## unsupported (001) nanosheet comprising 6 cationic layers of orthorhombic Pca21-HfO2, polar axis c, 1×2 cell, with 2 × (OH⁻ added on the positive face and H⁺ added on the negative face), doped with 1 Be for Hf and 1 O vacancy per 52 Å² cell, dopants in the outermost cation layer at the polarization's negative face
r2SCAN+rVV10 results
remark: this method missed its lab check; includes a lasting rearrangement of the host; includes a rearrangement of a face with the dopants in the middle
segregation energy from the film's middle (negative if favorable): -1.411 eV per Be